Calculated properties

r2SCAN+SOC predicts that Ir4Al [I4/m] has a density of states within about 0.2 eV of the Fermi level of 0.734 states/eV per atom.
OFR2 gives Zr2TaTe6 [C2/m] a density of states within about 0.2 eV of the Fermi level of 0.466 states/eV per atom.
r2SCAN meta-GGA predicts that the (10-11) face of CoPd [R-3m] (9.1 Å film) has a density of states within about 0.2 eV of the Fermi level of 0.907 states/eV per atom, a spin polarisation near the Fermi level of -67.46 % and a largest spin moment on one atom of 2.124 μB.
r2SCAN meta-GGA gives TiNbPdZn [P4mm] a density of states within about 0.2 eV of the Fermi level of 0.769 states/eV per atom and a mean Fermi velocity of 2.557 10⁵ m/s.
HSE06 hybrid DFT gives the (11-20) surface of Co3PdNi [R3m] (6.4 Å film) (remark: doubtful: the run may have ended in a false, metastable or unconverged electronic or spin state) a density of states within about 0.2 eV of the Fermi level of 0.168 states/eV per atom, a spin polarisation near the Fermi level of 37.38 % and a largest spin moment on one atom of 2.224 μB.
BLYP predicts that the (100) face of SrIr2Si2 [P4/nmm] (8.3 Å film) has a density of states within about 0.2 eV of the Fermi level of 0.555 states/eV per atom.
r2SCAN+rVV10 gives the (11-20) face of PdNi5 [P-3m1] (7.6 Å film) a density of states within about 0.2 eV of the Fermi level of 1.035 states/eV per atom, a spin polarisation near the Fermi level of -69.92 % and a largest spin moment on one atom of 0.972 μB.
GGA-PBEsol gives the (101) face of Nb5Mo4 [I4/mmm] (12.1 Å film) a density of states within about 0.2 eV of the Fermi level of 0.889 states/eV per atom.